{"compound": "BiTiO4", "space_group": "P-1", "system": "temperature: 300", "method": "PBEsol", "largest eigenvalue of the κl tensor at 300 K (Peierls–Boltzmann equation, DFT-PBEsol) [W/(m K)]": 3.08, "average lattice thermal conductivity of the isotopically pure crystal at 300 K (BTE, PBEsol) [W/(m K)]": 2.82, "proportion of heat-carrying phonon scattering caused by 4-phonon interactions at 300 K (Peierls-Boltzmann equation, DFT-PBEsol) [%]": 8.4, "mean free path at which the normalised cumulative κph reaches 0.5 at 300 K in PBEsol BTE calculations [nm]": 29.4, "phonon thermal conductivity in the a direction at 300 K from the BTE with PBEsol force constants [W/(m K)]": 3.08, "κL along b at 300 K (BTE, PBEsol) [W/(m K)]": 2.68}
{"compound": "TlP", "space_group": "F-43m", "system": "temperature: 300", "method": "PBEsol", "remark": "without scattering by electrons; metallic, and in good metals electrons carry most of the heat; the lattice part leaves out scattering by electrons, so may be too high", "largest eigenvalue of the κl tensor at 300 K (Peierls–Boltzmann equation, DFT-PBEsol) [W/(m K)]": 21.05, "average lattice thermal conductivity of the isotopically pure crystal at 300 K (BTE, PBEsol) [W/(m K)]": 21.26, "phonon thermal conductivity in the a direction at 300 K from the BTE with PBEsol force constants [W/(m K)]": 21.05, "κL along b at 300 K (BTE, PBEsol) [W/(m K)]": 21.05, "lattice thermal conductivity κl parallel to c at T = 300 K from Boltzmann transport calculations with the PBEsol functional [W/(m K)]": 21.05}
{"compound": "Mg3NiO4 (magnesium nickel oxide)", "space_group": "#221", "system": "temperature: 300, grain: 20", "method": "PBEsol", "remark": "without scattering by spins", "largest eigenvalue of the κl tensor at 300 K (Peierls–Boltzmann equation, DFT-PBEsol) [W/(m K)]": 33.75, "average lattice thermal conductivity of the isotopically pure crystal at 300 K (BTE, PBEsol) [W/(m K)]": 35.79, "phonon thermal conductivity in the a direction at 300 K from the BTE with PBEsol force constants [W/(m K)]": 33.75, "κL along b at 300 K (BTE, PBEsol) [W/(m K)]": 33.75, "lattice thermal conductivity κl parallel to c at T = 300 K from Boltzmann transport calculations with the PBEsol functional [W/(m K)]": 33.75}
{"compound": "Cu3Se2TaTe2", "space_group": "#35", "system": "temperature: 300", "method": "PBEsol", "largest eigenvalue of the κl tensor at 300 K (Peierls–Boltzmann equation, DFT-PBEsol) [W/(m K)]": 4.89, "average lattice thermal conductivity of the isotopically pure crystal at 300 K (BTE, PBEsol) [W/(m K)]": 4.71, "proportion of heat-carrying phonon scattering caused by 4-phonon interactions at 300 K (Peierls-Boltzmann equation, DFT-PBEsol) [%]": 7.7, "mean free path at which the normalised cumulative κph reaches 0.5 at 300 K in PBEsol BTE calculations [nm]": 80.5, "phonon thermal conductivity in the a direction at 300 K from the BTE with PBEsol force constants [W/(m K)]": 4.89, "κL along b at 300 K (BTE, PBEsol) [W/(m K)]": 4.71}
{"compound": "CdAlSbS", "space_group": "Pmn21", "system": "temperature: 300", "method": "PBEsol", "largest eigenvalue of the κl tensor at 300 K (Peierls–Boltzmann equation, DFT-PBEsol) [W/(m K)]": 8.97, "average lattice thermal conductivity of the isotopically pure crystal at 300 K (BTE, PBEsol) [W/(m K)]": 7.82, "proportion of heat-carrying phonon scattering caused by 4-phonon interactions at 300 K (Peierls-Boltzmann equation, DFT-PBEsol) [%]": 16.7, "mean free path at which the normalised cumulative κph reaches 0.5 at 300 K in PBEsol BTE calculations [nm]": 268.1, "phonon thermal conductivity in the a direction at 300 K from the BTE with PBEsol force constants [W/(m K)]": 8.97, "κL along b at 300 K (BTE, PBEsol) [W/(m K)]": 6.56}
{"compound": "YMg2Cr3S8", "space_group": "R-3m", "system": "temperature: 300", "method": "PBEsol", "remark": "without scattering by spins", "largest eigenvalue of the κl tensor at 300 K (Peierls–Boltzmann equation, DFT-PBEsol) [W/(m K)]": 8.96, "average lattice thermal conductivity of the isotopically pure crystal at 300 K (BTE, PBEsol) [W/(m K)]": 8.53, "phonon thermal conductivity in the a direction at 300 K from the BTE with PBEsol force constants [W/(m K)]": 8.20, "κL along b at 300 K (BTE, PBEsol) [W/(m K)]": 8.20, "lattice thermal conductivity κl parallel to c at T = 300 K from Boltzmann transport calculations with the PBEsol functional [W/(m K)]": 8.96}
{"compound": "Cd3SeTe2", "space_group": "#9", "system": "temperature: 300", "method": "PBEsol", "largest eigenvalue of the κl tensor at 300 K (Peierls–Boltzmann equation, DFT-PBEsol) [W/(m K)]": 4.25, "average lattice thermal conductivity of the isotopically pure crystal at 300 K (BTE, PBEsol) [W/(m K)]": 4.09, "proportion of heat-carrying phonon scattering caused by 4-phonon interactions at 300 K (Peierls-Boltzmann equation, DFT-PBEsol) [%]": 27.6, "mean free path at which the normalised cumulative κph reaches 0.5 at 300 K in PBEsol BTE calculations [nm]": 236.5, "phonon thermal conductivity in the a direction at 300 K from the BTE with PBEsol force constants [W/(m K)]": 4.21, "κL along b at 300 K (BTE, PBEsol) [W/(m K)]": 3.81}
{"compound": "Hf2InN (hafnium indium nitride)", "space_group": "#194", "system": "temperature: 300", "method": "PBEsol", "remark": "without scattering by electrons; metallic, and in good metals electrons carry most of the heat; the lattice part leaves out scattering by electrons, so may be too high", "largest eigenvalue of the κl tensor at 300 K (Peierls–Boltzmann equation, DFT-PBEsol) [W/(m K)]": 25.07, "average lattice thermal conductivity of the isotopically pure crystal at 300 K (BTE, PBEsol) [W/(m K)]": 21.55, "phonon thermal conductivity in the a direction at 300 K from the BTE with PBEsol force constants [W/(m K)]": 25.07, "κL along b at 300 K (BTE, PBEsol) [W/(m K)]": 25.07, "lattice thermal conductivity κl parallel to c at T = 300 K from Boltzmann transport calculations with the PBEsol functional [W/(m K)]": 10.97}
{"compound": "SeTe2Zn3", "space_group": "#44", "system": "temperature: 300", "method": "PBEsol", "largest eigenvalue of the κl tensor at 300 K (Peierls–Boltzmann equation, DFT-PBEsol) [W/(m K)]": 11.29, "average lattice thermal conductivity of the isotopically pure crystal at 300 K (BTE, PBEsol) [W/(m K)]": 11.28, "proportion of heat-carrying phonon scattering caused by 4-phonon interactions at 300 K (Peierls-Boltzmann equation, DFT-PBEsol) [%]": 15.7, "mean free path at which the normalised cumulative κph reaches 0.5 at 300 K in PBEsol BTE calculations [nm]": 162.2, "phonon thermal conductivity in the a direction at 300 K from the BTE with PBEsol force constants [W/(m K)]": 11.29, "κL along b at 300 K (BTE, PBEsol) [W/(m K)]": 10.69}
{"compound": "digallium pentatelluride", "space_group": "#87", "system": "temperature: 300", "method": "PBEsol", "largest eigenvalue of the κl tensor at 300 K (Peierls–Boltzmann equation, DFT-PBEsol) [W/(m K)]": 3.07, "average lattice thermal conductivity of the isotopically pure crystal at 300 K (BTE, PBEsol) [W/(m K)]": 2.48, "proportion of heat-carrying phonon scattering caused by 4-phonon interactions at 300 K (Peierls-Boltzmann equation, DFT-PBEsol) [%]": 10.0, "mean free path at which the normalised cumulative κph reaches 0.5 at 300 K in PBEsol BTE calculations [nm]": 36.3, "phonon thermal conductivity in the a direction at 300 K from the BTE with PBEsol force constants [W/(m K)]": 2.11, "κL along b at 300 K (BTE, PBEsol) [W/(m K)]": 2.11}
{"compound": "MgAl2Te4 (magnesium aluminum telluride)", "space_group": "#82", "system": "temperature: 300", "method": "PBEsol", "largest eigenvalue of the κl tensor at 300 K (Peierls–Boltzmann equation, DFT-PBEsol) [W/(m K)]": 3.96, "average lattice thermal conductivity of the isotopically pure crystal at 300 K (BTE, PBEsol) [W/(m K)]": 3.42, "proportion of heat-carrying phonon scattering caused by 4-phonon interactions at 300 K (Peierls-Boltzmann equation, DFT-PBEsol) [%]": 10.1, "mean free path at which the normalised cumulative κph reaches 0.5 at 300 K in PBEsol BTE calculations [nm]": 52.5, "phonon thermal conductivity in the a direction at 300 K from the BTE with PBEsol force constants [W/(m K)]": 3.04, "κL along b at 300 K (BTE, PBEsol) [W/(m K)]": 3.04}
{"compound": "MgGa2SiN4", "space_group": "I-42m", "system": "temperature: 300", "method": "PBEsol", "largest eigenvalue of the κl tensor at 300 K (Peierls–Boltzmann equation, DFT-PBEsol) [W/(m K)]": 82.86, "average lattice thermal conductivity of the isotopically pure crystal at 300 K (BTE, PBEsol) [W/(m K)]": 84.87, "proportion of heat-carrying phonon scattering caused by 4-phonon interactions at 300 K (Peierls-Boltzmann equation, DFT-PBEsol) [%]": 2.3, "mean free path at which the normalised cumulative κph reaches 0.5 at 300 K in PBEsol BTE calculations [nm]": 289.6, "phonon thermal conductivity in the a direction at 300 K from the BTE with PBEsol force constants [W/(m K)]": 82.86, "κL along b at 300 K (BTE, PBEsol) [W/(m K)]": 82.86}
{"compound": "Zn2TeSe", "space_group": "R3m", "system": "temperature: 300", "method": "PBEsol", "largest eigenvalue of the κl tensor at 300 K (Peierls–Boltzmann equation, DFT-PBEsol) [W/(m K)]": 11.28, "average lattice thermal conductivity of the isotopically pure crystal at 300 K (BTE, PBEsol) [W/(m K)]": 11.45, "proportion of heat-carrying phonon scattering caused by 4-phonon interactions at 300 K (Peierls-Boltzmann equation, DFT-PBEsol) [%]": 18.7, "mean free path at which the normalised cumulative κph reaches 0.5 at 300 K in PBEsol BTE calculations [nm]": 106.7, "phonon thermal conductivity in the a direction at 300 K from the BTE with PBEsol force constants [W/(m K)]": 11.28, "κL along b at 300 K (BTE, PBEsol) [W/(m K)]": 11.28}
{"compound": "Gd3O3Sb", "space_group": "#12", "system": "temperature: 300", "method": "PBEsol", "remark": "without scattering by spins", "largest eigenvalue of the κl tensor at 300 K (Peierls–Boltzmann equation, DFT-PBEsol) [W/(m K)]": 4.23, "average lattice thermal conductivity of the isotopically pure crystal at 300 K (BTE, PBEsol) [W/(m K)]": 3.07, "phonon thermal conductivity in the a direction at 300 K from the BTE with PBEsol force constants [W/(m K)]": 2.52, "κL along b at 300 K (BTE, PBEsol) [W/(m K)]": 4.23, "lattice thermal conductivity κl parallel to c at T = 300 K from Boltzmann transport calculations with the PBEsol functional [W/(m K)]": 2.40}
{"compound": "Ag2ZnSiTe4", "space_group": "I-42m", "system": "temperature: 300", "method": "PBEsol", "remark": "without scattering by electrons", "largest eigenvalue of the κl tensor at 300 K (Peierls–Boltzmann equation, DFT-PBEsol) [W/(m K)]": 1.80, "average lattice thermal conductivity of the isotopically pure crystal at 300 K (BTE, PBEsol) [W/(m K)]": 1.66, "phonon thermal conductivity in the a direction at 300 K from the BTE with PBEsol force constants [W/(m K)]": 1.80, "κL along b at 300 K (BTE, PBEsol) [W/(m K)]": 1.80, "lattice thermal conductivity κl parallel to c at T = 300 K from Boltzmann transport calculations with the PBEsol functional [W/(m K)]": 1.34}
{"compound": "Hg2CdTe3 (mercury cadmium telluride)", "space_group": "#9", "system": "temperature: 300", "method": "PBEsol", "remark": "without scattering by electrons", "largest eigenvalue of the κl tensor at 300 K (Peierls–Boltzmann equation, DFT-PBEsol) [W/(m K)]": 1.24, "average lattice thermal conductivity of the isotopically pure crystal at 300 K (BTE, PBEsol) [W/(m K)]": 1.18, "phonon thermal conductivity in the a direction at 300 K from the BTE with PBEsol force constants [W/(m K)]": 1.19, "κL along b at 300 K (BTE, PBEsol) [W/(m K)]": 1.14, "lattice thermal conductivity κl parallel to c at T = 300 K from Boltzmann transport calculations with the PBEsol functional [W/(m K)]": 1.19}
{"compound": "double perovskite Ca2O6SbSc", "system": "temperature: 300", "method": "PBEsol", "largest eigenvalue of the κl tensor at 300 K (Peierls–Boltzmann equation, DFT-PBEsol) [W/(m K)]": 6.35, "average lattice thermal conductivity of the isotopically pure crystal at 300 K (BTE, PBEsol) [W/(m K)]": 6.02, "proportion of heat-carrying phonon scattering caused by 4-phonon interactions at 300 K (Peierls-Boltzmann equation, DFT-PBEsol) [%]": 10.3, "mean free path at which the normalised cumulative κph reaches 0.5 at 300 K in PBEsol BTE calculations [nm]": 40.6, "phonon thermal conductivity in the a direction at 300 K from the BTE with PBEsol force constants [W/(m K)]": 5.83, "κL along b at 300 K (BTE, PBEsol) [W/(m K)]": 5.82}
{"compound": "dicalcium germanate", "space_group": "#74", "system": "temperature: 300", "method": "PBEsol", "largest eigenvalue of the κl tensor at 300 K (Peierls–Boltzmann equation, DFT-PBEsol) [W/(m K)]": 8.16, "average lattice thermal conductivity of the isotopically pure crystal at 300 K (BTE, PBEsol) [W/(m K)]": 6.82, "proportion of heat-carrying phonon scattering caused by 4-phonon interactions at 300 K (Peierls-Boltzmann equation, DFT-PBEsol) [%]": 3.8, "mean free path at which the normalised cumulative κph reaches 0.5 at 300 K in PBEsol BTE calculations [nm]": 44.5, "phonon thermal conductivity in the a direction at 300 K from the BTE with PBEsol force constants [W/(m K)]": 8.16, "κL along b at 300 K (BTE, PBEsol) [W/(m K)]": 6.06, "experiment": "Ca2GeO4 (cunyite, Pnma): thermal conductivity 0.03 W/(cm K), or 3 W/(m K) (298 K, Cr4+-doped laser crystal)"}
{"compound": "BeSb2Si", "space_group": "#122", "system": "temperature: 300", "method": "PBEsol", "largest eigenvalue of the κl tensor at 300 K (Peierls–Boltzmann equation, DFT-PBEsol) [W/(m K)]": 68.76, "average lattice thermal conductivity of the isotopically pure crystal at 300 K (BTE, PBEsol) [W/(m K)]": 74.34, "proportion of heat-carrying phonon scattering caused by 4-phonon interactions at 300 K (Peierls-Boltzmann equation, DFT-PBEsol) [%]": 20.5, "mean free path at which the normalised cumulative κph reaches 0.5 at 300 K in PBEsol BTE calculations [nm]": 363.9, "phonon thermal conductivity in the a direction at 300 K from the BTE with PBEsol force constants [W/(m K)]": 68.76, "κL along b at 300 K (BTE, PBEsol) [W/(m K)]": 68.76}
{"compound": "LaY3Sc4O12", "space_group": "Pm", "system": "temperature: 300", "method": "PBEsol", "largest eigenvalue of the κl tensor at 300 K (Peierls–Boltzmann equation, DFT-PBEsol) [W/(m K)]": 2.86, "average lattice thermal conductivity of the isotopically pure crystal at 300 K (BTE, PBEsol) [W/(m K)]": 2.68, "proportion of heat-carrying phonon scattering caused by 4-phonon interactions at 300 K (Peierls-Boltzmann equation, DFT-PBEsol) [%]": 14.7, "mean free path at which the normalised cumulative κph reaches 0.5 at 300 K in PBEsol BTE calculations [nm]": 28.4, "phonon thermal conductivity in the a direction at 300 K from the BTE with PBEsol force constants [W/(m K)]": 2.71, "κL along b at 300 K (BTE, PBEsol) [W/(m K)]": 2.47}
{"compound": "AsCd2P3Sn2", "space_group": "#5", "system": "temperature: 300", "method": "PBEsol", "largest eigenvalue of the κl tensor at 300 K (Peierls–Boltzmann equation, DFT-PBEsol) [W/(m K)]": 12.60, "average lattice thermal conductivity of the isotopically pure crystal at 300 K (BTE, PBEsol) [W/(m K)]": 12.23, "proportion of heat-carrying phonon scattering caused by 4-phonon interactions at 300 K (Peierls-Boltzmann equation, DFT-PBEsol) [%]": 20.4, "mean free path at which the normalised cumulative κph reaches 0.5 at 300 K in PBEsol BTE calculations [nm]": 344.1, "phonon thermal conductivity in the a direction at 300 K from the BTE with PBEsol force constants [W/(m K)]": 12.05, "κL along b at 300 K (BTE, PBEsol) [W/(m K)]": 11.19}
{"compound": "ZrOSe", "space_group": "P213", "system": "temperature: 300", "method": "PBEsol", "largest eigenvalue of the κl tensor at 300 K (Peierls–Boltzmann equation, DFT-PBEsol) [W/(m K)]": 7.59, "average lattice thermal conductivity of the isotopically pure crystal at 300 K (BTE, PBEsol) [W/(m K)]": 7.82, "proportion of heat-carrying phonon scattering caused by 4-phonon interactions at 300 K (Peierls-Boltzmann equation, DFT-PBEsol) [%]": 2.6, "mean free path at which the normalised cumulative κph reaches 0.5 at 300 K in PBEsol BTE calculations [nm]": 42.5, "phonon thermal conductivity in the a direction at 300 K from the BTE with PBEsol force constants [W/(m K)]": 7.59, "κL along b at 300 K (BTE, PBEsol) [W/(m K)]": 7.59}
{"compound": "Sn5Te6 (tin telluride)", "space_group": "#12", "system": "temperature: 300", "method": "PBEsol", "remark": "without scattering by electrons; metallic, and in good metals electrons carry most of the heat; the lattice part leaves out scattering by electrons, so may be too high", "largest eigenvalue of the κl tensor at 300 K (Peierls–Boltzmann equation, DFT-PBEsol) [W/(m K)]": 2.10, "average lattice thermal conductivity of the isotopically pure crystal at 300 K (BTE, PBEsol) [W/(m K)]": 1.50, "phonon thermal conductivity in the a direction at 300 K from the BTE with PBEsol force constants [W/(m K)]": 1.71, "κL along b at 300 K (BTE, PBEsol) [W/(m K)]": 1.27, "lattice thermal conductivity κl parallel to c at T = 300 K from Boltzmann transport calculations with the PBEsol functional [W/(m K)]": 1.81}
{"compound": "Hg2S3TeZn2", "space_group": "#5", "system": "temperature: 300", "method": "PBEsol", "largest eigenvalue of the κl tensor at 300 K (Peierls–Boltzmann equation, DFT-PBEsol) [W/(m K)]": 1.18, "average lattice thermal conductivity of the isotopically pure crystal at 300 K (BTE, PBEsol) [W/(m K)]": 1.17, "proportion of heat-carrying phonon scattering caused by 4-phonon interactions at 300 K (Peierls-Boltzmann equation, DFT-PBEsol) [%]": 31.4, "mean free path at which the normalised cumulative κph reaches 0.5 at 300 K in PBEsol BTE calculations [nm]": 37.7, "phonon thermal conductivity in the a direction at 300 K from the BTE with PBEsol force constants [W/(m K)]": 1.16, "κL along b at 300 K (BTE, PBEsol) [W/(m K)]": 1.16}